| Formula | Space group | Functional | Result | observed |
|---|---|---|---|---|
| La3Co2Si4 | C2/m | DFT (r2SCAN) | number of electrons in occupied 3p states per Si atom 2.8; centroid of the occupied Si 3p PDOS (EF = 0) -2.78 eV | - |
| La2Au4Ga3Sn | P-4m2 | DFT (r2SCAN) | unscreened Drude plasma energy 5.09 eV; lowest principal unscreened plasma frequency 4.48 eV; lowest plasmon energy 12.67 eV; plasmonic figure of merit −ε′/ε″ at 633 nm 0.35; absorptance averaged over the solar spectrum in the opaque limit 39 %; luminous transmittance of a 10 nm thick film 28 % | - |
| C10H6N2O4 | P-1, No. 2 | r²SCAN+rVV10 | number of electrons in occupied 2p states per N atom 1.8; centroid of the occupied N 2p PDOS (E_VBM = 0) -7.83 eV | - |
| TlAgZrTe3 | P2_1/m, No. 11 | r²SCAN+rVV10 | abs(CQ) for Zr 17.0 MHz; highest zero-field quadrupole resonance frequency of the Zr nuclei 5.07 MHz | - |
| Mg6PdPt | R-3m, No. 166 | DFT (r2SCAN) | product of resistivity and electron mean free path along the least favourable axis 12.1 ×10⁻¹⁶ Ω m² | - |
| Tl2HgNpCl6 | R3, No. 146 | r²SCAN+rVV10 | NN Np–Cl separation 2.61 angstrom; NN Tl–Cl separation 3.11 angstrom; NN Tl–Hg separation 3.43 angstrom | - |
| Mn4OF8 | Cc, No. 9 | r²SCAN+U | elastic stiffness C46 -0.7 GPa | - |
| Zr4AgAu3 | P4mm, No. 99 | DFT (r2SCAN) | real part of the dielectric function at 633 nm 11; ε″(633 nm) 23 | - |
| C19H15N3O | P-1, No. 2 | r²SCAN+rVV10 | energy separation between the two highest valence bands 0.02 eV | - |
| C2H8Cl2CoN4S2 | Cc | r²SCAN+rVV10 | ΔEf -0.41 eV/atom | - |
| Ca2PdCu2 | Immm, No. 71 | DFT (r2SCAN) | Ca 3d projected DOS at the Fermi level (states/eV per Ca atom) 0.37; Pd 4d projected DOS at the Fermi level (states/eV per Pd atom) 0.16; Cu 3d projected DOS at the Fermi level (states/eV per Cu atom) 0.074 | - |
| Ba(C2H2O4)(C2O4)·2H2O | C2/c | hybrid DFT (HSE06) | calculated energy gap 5.08 eV | - |
| OsO4 | C2/c, No. 15 | r²SCAN+rVV10 | average net Bader charge per Os atom 2.84 e; average net Bader charge per O atom -0.71 e | - |
| MnAl2Br2Cl6 | C2/m, No. 12 | r²SCAN+U+rVV10 | average Bader volume of Mn 11.8 Å3; average Bader volume of Al 4.7 Å3; average Bader volume of Br 36.6 Å3; average Bader volume of Cl 33.7 Å3 | - |
| Li2YPO | P4/mmm | DFT (r2SCAN) | energy above hull (E_hull) 30 meV atom⁻¹; cohesive energy of the solid 4.64 eV/atom; volumetric mass density 3.40 g cm⁻³ | - |
| Cs5CuPoO2 | P4/mmm, No. 123 | r²SCAN+rVV10 | average net Bader charge per Cs atom 0.74 e; average net Bader charge per Cu atom 0.32 e; average net Bader charge per Po atom -1.39 e; average net Bader charge per O atom -1.33 e | - |
| NaGdTiO4 | Pbcm, No. 57 | DFT (r2SCAN) | elastic stiffness C11 153 GPa; elastic stiffness C12 102 GPa; elastic stiffness C13 94.3 GPa; elastic stiffness C22 189 GPa; elastic stiffness C23 60.0 GPa; elastic stiffness C33 209 GPa | - |
| SrAgPuS3 | Cmcm, No. 63 | DFT (r2SCAN) | net magnetization 0.83 μ_B/atom | - |
| MgMnO(AsO4) | P2_12_12_1, No. 19 | r²SCAN+U | energy above hull (E_hull) 79 meV atom⁻¹; volumetric mass density 3.81 g cm⁻³ | - |
| Sr3Ga2N4 | Pnna, No. 52 | DFT (r2SCAN) | G-modulus 44.3 GPa; elastic modulus (E) 114 GPa; Poisson coefficient 0.29; volumetric mass density 5.24 g cm⁻³; K 88.2 GPa; AU 0.37 | density 5.204 g/cm³ (orthorhombic, X-ray density) |
| HfPd9Zn2 | P4/mmm, No. 123 | DFT (r2SCAN) | density of states at the Fermi energy 0.83 per eV per atom | - |
| C6H6BrCuNO4 | P2_1/c, No. 14 | r²SCAN+rVV10 | effective mass of electrons in the layer plane 32 m_0; density-of-states mass of conduction electrons 9.2 m_0; CB effective density of states at 300 K 7e+20 cm⁻³; ΔE to next CB (same spin) 0.00 eV; E_CBM(opposite spin) − E_CBM 1.02 eV; effective hole mass 13 m_0 | - |
| Mn2Co4GaAl | P4/mmm | DFT (r2SCAN) | real part of the dielectric function at 633 nm 12; ε″(633 nm) 16 | - |
| MnHfSe3 | Ama2 | hybrid DFT (HSE06) | calculated energy gap 1.52 eV | - |